First-principles data

Within r2SCAN+rVV10, a substrate-free HfO₂ film 2 cation layers thick, cut parallel to the (001) plane of the monoclinic P21/c crystal (F substituted for O at 2 F per O, 2 O replaced per 26 Å² on each face) (remark: not checked against measurements; the k-mesh can miss a band edge) is found to have a mean electron affinity χ of the two faces, referenced to the bulk conduction band minimum of 5.10 eV.